Calculations on a (0001) slab of Fe₂Ni₇ (P-31m) (18.1 Å film) with DFT-PBEsol yield a surface energy γ of 2.2 J m⁻².
With DFT-PBEsol, we obtain for arsenic on the tellurium site (site 2 of 3) in In₄HgTe₃ (P2/c) (1 in 12) a DOS near EF (about ±0.4 eV) of 0.375 states/eV per atom.
With DFT-PBEsol, we obtain for a neutral Ne interstitial in Ag2GaAl6 (C2/m) (27-atom cell) a DOS near EF (about ±0.4 eV) of 0.337 states/eV per atom.
Calculations on scandium on the tantalum site in TaW (P4/nmm) (1 in 16) with DFT-HSE06 yield a substitution energy E_sub of 1.4 eV.